| Compound | Space group | Functional | Theoretical E_g (direct) [eV] |
|---|---|---|---|
| yttrium magnesium niobium nitride Y3Mg2NbN6 | C2/m | HSE06 hybrid DFT | 1.73 |